Simulation summary

crystal; space group; method; remark; hole effective mass (harmonic mean over directions) [m₀]
ZrCu₂Sr₂Se₅; C2/m; HLE16; -; 0.687
SnZn₂Mg₂SiO₈; C2/m; LDA; doubtful; 1.902
TaPtGa; F-43m; MS2; -; 0.255
PbSrTl₂Br₆; R3; GGA-PBEsol; doubtful; 1.774